First-principles data

Compound	Method	Result
indium monoselenide (0001) (P6_3/mmc) on a hexagonal SrIn2P2 (0001) substrate, lattice match 2	r²SCAN+rVV10	W_sep 0.501 J m-2; smallest cross-interface atomic separation 2.76 Å; interface dipole Δ 0.576 eV
cubic lanthanum antimonide (100) on a fcc copper (110) substrate, lattice match 4	r²SCAN+rVV10	W_sep 1.73 J m-2; smallest cross-interface atomic separation 2.50 Å; contact potential -0.688 eV